Simulation summary

Formula, Method, E_rel (start = 0) [eV]
"Si: silicon with 1 C and 2 Si added, structure fcaac3", PBEsol, -3.97
"HfO2: the (−111) surface of monoclinic HfO2 with 1 C, 1 O and 2 H added, structure 137b64", PBEsol, -1.41